Calculations on Ag2Pd3Sn in Cmmm, orthorhombic with r²SCAN yield a mean interband ε2 from 800 to 2500 nm of 31.

Calculations on La5Sn3Zn in P6_3/mcm, hexagonal with r²SCAN yield a states at the Fermi level of 0.73 per eV per atom.